Compound, Case, Method, Remark, Result
third intermediate in the aqueous cleavage of the Si-N bond of Si(NH2)2F-NHSiH3 (a cluster model of silicon nitride) by water (helped by H3PO4), "3 further explicit waters, etchant at 1 mol/L, associative path; at this point: adduct", ωB97M-V/SMD//B3LYP-D4, -, Si–N(leaving group) Wiberg bond index 0.65; net atomic charge of the silicon centre from intrinsic atomic orbitals 1.80 e; net atomic charge of the leaving N from IAO population analysis -1.16 e
isolated system of one neutral calcium atom and one neutral selenium atom, "lowest electronic state found, spin-unrestricted", scalar-relativistic r2SCAN, -, mean-square total spin ⟨S²⟩ at a distance of 0.25 Å 0.00; mean-square total spin ⟨S²⟩ at a distance of 0.3 Å 0.00; mean-square total spin ⟨S²⟩ at a distance of 0.35 Å 0.00; mean-square total spin ⟨S²⟩ at a distance of 0.4 Å 0.00; mean-square total spin ⟨S²⟩ at a distance of 0.45 Å 2.01; mean-square total spin ⟨S²⟩ at a distance of 0.5 Å 2.01
the 180° domain wall on (10-10) in wurtzite Al0.167Ga0.833N, "the zigzag inversion boundary IDB*, one random arrangement of 216 sites", r2SCAN+rVV10, -, monodomain lattice parameter a 3.164 Å; c-axis length of the single-domain crystal 5.145 Å
splitting of adsorbed Ta(NH)I4 into adsorbed TaNI4 and one hydrogen adatom on the nitrogen-terminated (10-11) plane of epsilon-phase TaN, -, RPBE//rev-vdW-DF2, "only an estimate, as no saddle converged; further bonds break past the saddle", "intrinsic activation energy of the surface step, from the adsorbed reactant 0.76 eV"
Ta4 cluster on Cu(111), lowest flat-lying form, r2SCAN+rVV10, -, "minimum Ta–Ta distance within the cluster 2.51 Å; d_min(Cu_surf) 2.51 Å; net atomic charge summed over the cluster, Bader method 1.42 e; Σm_Hirshfeld over the cluster atoms (spin only) 0.3 μ_B; energy to detach the cluster from the support with its shape held frozen (positive if bound) 10.40 eV"
the gas-phase abstraction Ir(EtCp)(chd) + OH → Ir(cyclo[CH2CHCHCHCHCH])(EtCp) + H2O, "chd: 1,3-cyclohexadiene", transition-state theory with Eckart tunneling on r2SCAN-D4//ωB97X-D3(BJ), "not checked against measurements; part of the path wasn't followed, so the barrier may be higher; overstated, as the saddle lies below the reactants", "log10 k at 100 °C (high-pressure limit, k in cm³ molecule⁻¹ s⁻¹) -9.3; log10 k at 200 °C (high-pressure limit, k in cm³ molecule⁻¹ s⁻¹) -9.2; log10 k at 300 °C (high-pressure limit, k in cm³ molecule⁻¹ s⁻¹) -9.2; log10 k at 400 °C (high-pressure limit, k in cm³ molecule⁻¹ s⁻¹) -9.2"
4H-SiC(0001) surface with one OH group bonded to each topmost Si, "reaction O-H* + Hf(NMe2)4 → O-Hf(NMe2)3* + HNMe2 (with further changes of bonds; Hf(NMe2)4 = tetrakis(dimethylamido)hafnium), 0.98 nm² cell", ωB97M-V//r2SCAN+rVV10, not checked against measurements; includes a surface proton's move; on the hexagonally stacked one of this polytype's two terraces, "overall reaction energy, separated reactants to separated products (annealed surface) -3.38 eV"
α-cristobalite SiO2 (101) with silanol number α_OH = 4.9 nm⁻² (single silanols), "C atom (in C10H25HfN2O; bonded to 3 H and N; C-N 1.44 Å) of the adsorbed product of the step O-Hf(NEtMe)3* + tBuOH → O-Hf(NEtMe)2(OtBu)* + HNEtMe (earlier: Hf(NEtMe)4 binds at O-H and loses NEtMe as HNEtMe), coverage 0.61 per nm²", HSE06 ΔSCF on r2SCAN+rVV10 geometries, not checked against measurements; the product may have lower forms, E_B(C 1s) − E_B(C 1s of C bonded to 3 H and one N in gaseous TEMAH) -0.12 eV